Task: estimate the DFT (r2SCAN) result for InSc2AlN4 (space group P2/m, no. 10).
Answer: bulk modulus B 216 GPa

Task: estimate the PET-MAD-S 1.6 (machine-learned potential) result for Ag2ClBr (space group Fd-3m, no. 227).
Answer: heat of formation -0.6 eV/atom